First-principles data

rev-vdW-DF2 run on α-cristobalite SiO2(101) with 4.9 single silanols per nm², band of the antisymmetric deformation of CH3 bonded to O (6 modes per cell) at the reacting site before the step O-Hf(OMe)3* → O-HfH(OMe)2* + H2C=O (earlier: Hf(OMe)4 monomer binds at O-H and loses OMe as MeOH), 1.6 nm² cell (remark: such values missed their lab check in r2SCAN+rVV10) finished: mean harmonic wavenumber weighted by IR intensity = 1442 cm⁻¹